Computed values

At the r2SCAN meta-GGA level, an O atom (bonded to 1 In and 2 Zn; 3.50 Å from the defect) at an O vacancy (charge 0; the missing O was bonded to 3 In and 1 Ga; nearest metals In at 1.9 Å, In at 2.1 Å, In at 2.3 Å, Ga at 2.9 Å and Zn at 3.3 Å) in In-Ga-Zn oxide (amorphous, 3:1:2 metal atomic ratio) (remark: not checked against measurements; a learned potential made the glass; with the core hole its sign may differ) shows an initial-state O 1s core-level binding energy shift relative to the O average in the defect-free film of -0.37 eV and an O 1s BE shift (initial state only, same atom, defective minus pristine) of -0.05 eV. According to HSE06 hybrid DFT, a near-interface V_N in a pseudomorphic Al0.5Ga0.5N/GaN(0001) heterostructure (d = 3.6 Å from interface 2 into GaN, (000-1) N-face of GaN abutting Al0.5Ga0.5N, NN: 4 Ga) (remark: one site in one model; this method missed its lab check) has a trap energy ET − Ev in GaN band-edge reference, vertical transition 0 → -1 of 3.90 eV, a Franck-Condon relaxation energy in charge state -1 after the vertical transition from 0 of 0.73 eV, a trap energy ET − Ev in GaN band-edge reference, vertical transition -1 → 0 of 2.38 eV, a Franck-Condon relaxation energy in charge state 0 after the vertical transition from -1 of 0.79 eV and a ΔQ = (Σ mi ΔR_i²)^½ between charge states 0 and -1 of 3.0 amu^½ Å. At the HISS level, the C interstitial near the Al2O3/4H-SiC(0001) interface (1.0 Å into the amorphous Al2O3 from interface 1, the Si face, (0001), of 4H-SiC against Al2O3, bonded to 1 O + 1 Si at charge +2, bonded to 1 Al + 1 H + 1 O + 1 Si at charge -2) (remark: one site in one model; includes a wider rearrangement of the stack; the defect moves or rebonds away from this site; not converged with the cell's size; the same calculation in HSE06 missed its lab check) shows a U_eff = E(q+1) + E(q−1) − 2E(q) at q = -1 of 0.81 eV. According to r²SCAN+rVV10, one triplet O2 molecule in amorphous Al3O3N (at one cell's bottleneck, centred 1.08 Å from the nearest atom of the undisturbed glass, closest contact O to Al 2.01 Å, at the transition state) (remark: a learned potential made the glass; bonds of the glass change; the search can miss sites where the gas takes an electron or reacts; for the intact gas, which may also react with the glass; the gas is partly an ion, which semilocal DFT favours; some of the gas's spin passes to the glass; the barrier is only a lower bound for its path) has a total Bader charge of the molecule of -0.64 e, an integrated spin density on the molecule divided by the free-molecule value of 0.70, a guest molecule bond length of 1.314 angstrom, a largest shift in position of a host atom of 2.10 angstrom and a strain energy E_strain of the host glass of 2.85 eV.